First-principles data

3R-WS2, 2D slab, 1 layer
functional: r²SCAN+rVV10
CBM depth below vacuum: 3.83 eV